DFT results

Formula; Symmetry; Case; Theory; Strain normal to the (001) plane [%]
reidite (zirconium silicate); -; biaxial ε_∥ = +0.8%, (001) plane; hybrid DFT (HSE06); -0.727
AgHg2GaS4; I-42m; biaxial ε_∥ = +1%, (001) plane; hybrid DFT (HSE06); -1.456
RuCoNiAl3; P4mm; biaxial ε_∥ = +2%, (001) plane; DFT (r2SCAN); -1.320
Al5P4Sb; I-4; biaxial ε_∥ = -3%, (001) plane; DFT (r2SCAN); 2.796
MgZnO2; P-4m2; biaxial ε_∥ = +1%, (001) plane; DFT (r2SCAN); -1.647
V7Cr; I4/mmm; +1.5% biaxial strain in the (001) plane; DFT (r2SCAN); -1.567
MnRh2Al3; P4/mmm; biaxial ε_∥ = -1.5%, (001) plane; DFT (r2SCAN); 1.710
rutile-type ZrO2; P42/mnm; +3% biaxial strain in the (001) plane; DFT (r2SCAN); -1.718
Ruddlesden–Popper Sr3Ti2O7; -; biaxial ε_∥ = -0.8%, (001) plane; DFT (r2SCAN); 0.546
ScInN2; P4/nmm; +0.75% biaxial strain in the (001) plane; DFT (r2SCAN); -0.612
EuC2; I4/mmm; +1% biaxial strain in the (001) plane; DFT (PBEsol); 0.038
BeCdSe2; P-4m2; biaxial ε_∥ = +1%, (001) plane; DFT (r2SCAN); -1.039
Sr2Ir2AlSi; P4mm; biaxial ε_∥ = -3%, (001) plane; DFT (r2SCAN); 7.795
Rb2CrF5; P4/mmm; +1.5% biaxial strain in the (001) plane; hybrid DFT (HSE06); -0.311
SiGe3O8; P-4; +1.2% biaxial strain in the (001) plane; hybrid DFT (HSE06); -0.886
Na2TlNbO4; I-42m; biaxial ε_∥ = -3%, (001) plane; DFT (r2SCAN); 6.639